Calculations on CdZnSi2As4 (I-42m) with HSE06 hybrid DFT yield a calculated band gap of 0.6 eV.

Calculations on Mg2CdIn6Ge3P12 (I-42m) with r2SCAN meta-GGA yield a bulk modulus K of 70 GPa.

Calculations on NaInSi (F-43m) (temperature: 300) with Boltzmann equation in PET-MAD, on a structure that the potential relaxed and DFT didn't yield a Tr(κL)/3 at room temperature (BTE, ML interatomic potential) of 4.30 W m-1 K-1, a highest principal lattice thermal conductivity at room temperature from the Peierls–Boltzmann equation with a machine-learned force field of 4.30 W m-1 K-1, a smallest principal value of the MLIP-based BTE lattice thermal conductivity tensor at room temperature of 4.30 W m-1 K-1, a ratio of maximum to minimum directional lattice thermal conductivity at room temperature from the Boltzmann transport equation with a machine learning interatomic potential of 1.00, an average lattice thermal conductivity without isotope scattering at room temperature from the Boltzmann transport equation with a machine-learned interatomic potential of 4.31 W m-1 K-1 and a MLIP-BTE average phonon linewidth normalized by frequency at room temperature of 2.14 %.

Calculations on Li5V3O8 (C2/m) with r2SCAN+U yield a calculated band gap of 1.0 eV.

Calculations on hexagonal U3O8 with r2SCAN meta-GGA yield a ΔHf of -3.4 eV per atom. As measured, U3O8 (orthorhombic, Amm2) has a formation enthalpy of -3574.8 kJ/mol (298 K).

Calculations on Ti3W4C7 (R-3m) (spin-orbit: if heavy) with the bands' velocities (r2SCAN, with PBEsol's spin-orbit correction) yield a Drude plasma energy at the r2SCAN level, with any correction for the spin-orbit interaction of 1.98 eV.

Calculations on chalcopyrite In0.5Ga0.5As (carriers: electrons, per-atom: 0.1) with r2SCAN meta-GGA yield a Tc at 0.1 e/atom electron doping (r2SCAN) of 2.0 K, a superconducting Tc from an anisotropic r2SCAN calculation with 0.1 extra electrons/atom of 2.1 K, a r2SCAN λep at 0.1 e⁻/atom doping of 0.62 and a logarithmic average phonon frequency ω_log at a doping of 0.1 electrons per atom in r2SCAN of 8.0 meV.

With GGA-PBEsol, we obtain for the (110) CaLa3In2 surface (P4/mmm) a surface energy σ of 0.8 J/m^2.

Calculations on Sc8C3S5 (R-3m) with r2SCAN meta-GGA yield a magnetic moment per atom of 0.0 μB per atom.

Calculations on ordered PtHg0.25Zn0.75 (P4/mmm) with r2SCAN meta-GGA yield a ρph(300 K) along the best-conducting direction (r2SCAN) of 3.23 micro-ohm cm, a resistivity anisotropy ρ_max/ρ_min (r2SCAN) of 1.50, a phonon contribution to the electrical resistivity at 77 K (Ziman formula) of 0.84 micro-ohm cm, a r2SCAN relative temperature coefficient of the electron-phonon resistivity, d(ln ρ)/dT, at room temperature of 0.346 % per K, a r2SCAN Drude scattering time τ at room temperature of 23.3 fs and a r2SCAN plasma frequency of 7.12 eV.

With r2SCAN meta-GGA, we obtain for the (015) MoCrB2 surface (Amm2) a surface energy σ of 3.1 J/m^2.

Calculations on Li2Pd3 (P63/mmc) with r2SCAN meta-GGA yield a ΔHf of -0.3 eV per atom.